Computed values

Within r2SCAN, NaCrF6 in Fm-3m is found to have a formation energy of -2.55 eV per atom.
Within rVV10, C5H5NTe3 in P-1 (biaxially strained by +1.2% in the (001) plane) is found to have a volume of 15.3 Å³ per atom.
Co4ZnGa3 in R-3m was studied in HSE06, where its formation energy equals -0.02 eV per atom.
Cs2Ba2STe2 in C2/m was studied in HSE06, where its volume equals 46.0 Å³ per atom.
MoRh3Al2 in P4/mmm (+1.5% axial strain along [001] at fixed cross-section) was studied in MACE-MPA-0 (machine-learned potential), where its energy relative to the unstrained cell equals 3.010 meV/atom and its uniaxial stress, positive in tension equals 4.544 GPa.
Within rev-vdW-DF2, Sb4SeSTe4 in Pm is found to have a volume of 30.8 Å³ per atom.
Within PET-OMat-S (machine-learned potential), TiNi6Ge in P4/mmm (remark: without LO-TO splitting) is found to have a highest zone-center phonon of 279 cm⁻¹.
Hf2VTiO8 in C222 was studied in PBEsol, where its magnetic moment equals 0.08 μB per atom.
MgPbSe2 in P4/mmm was studied in WC, where its formation energy equals -0.86 eV per atom.
PtSSe in P3m1 (biaxially strained by +3% in the (0001) plane) was studied in r²SCAN+rVV10, where its volume equals 19.9 Å³ per atom.
Within PET-OMat-S (machine-learned potential), CoAg2CuSn4 in P3m1 (remark: without LO-TO splitting) is found to have a highest zone-center phonon of 219 cm⁻¹.
Within PET-OMat-S (machine-learned potential), La2Pd4GaAl3 in P-4m2 is found to have an elastic constant C44 of 22.19 GPa, a Poisson's ratio (Hill average) of 0.426, a longitudinal speed of sound in a polycrystal of 3.955 km/s, a transverse speed of sound in a polycrystal of 1.421 km/s and an elastic Debye temperature of 177.1 K.
Within PBEsol, LiLaPd in P-62m (constrained to the MgLaPd lattice) is found to have a density of states within about 0.2 eV of the Fermi level of 0.609 states/eV per atom.
Within TASK, 6R-tantalum disulfide in R3m is found to have a calculated band gap of 0.00 eV.
Within LDA, GaBN2 in P-4m2 (+2% uniaxial strain along [110], other dimensions held) (remark: doubtful: the result may have an error that comes from the set-up or the analysis) is found to have a hole mass (harmonic mean over directions) of 0.557 m_e.
Pu3Sn in P4mm was studied in HSE12s, where its magnetic moment equals 0.00 μB per atom.
LiCu2TaSeS3 in Imm2 was studied in MACE-MPA-0 (machine-learned potential), where its bulk modulus equals 23 GPa.
Within r²SCAN+SOC, Al2TaC2 in Immm (at 4.5 GPa) is found to have a volume of 11.6 Å³ per atom.
Ca3Sc2ZrO9 in P-3m1 was studied in TM, where its calculated band gap equals 0.00 eV.
Ti4Co3 in R-3 was studied in PET-OMat-S (machine-learned potential), where its lowest optical phonon at the zone centre (negative if imaginary) equals 115.5 cm⁻¹.
Fe3Ni5 in R-3m (at 2.5 GPa) was studied in PET-OMat-S (machine-learned potential), where its volume equals 10.9 Å³ per atom.
Within MS2, Zn6S5Te in R3 (remark: doubtful: it includes the strain energy of another functional's geometry) is found to have a formation energy of -0.71 eV per atom.
Within revTPSS, LiZr2Mo in P4/mmm (remark: doubtful: it relaxed to a cell whose proportions differ from the given one's by over 8%) is found to have a density of states within about 0.2 eV of the Fermi level of 1.072 states/eV per atom and a mean Fermi velocity of 2.933 10⁵ m/s.
Ir3Fe3Pd in Cmcm (under 6 GPa) was studied in PBEsol, where its magnetic moment equals 0.00 μB per atom.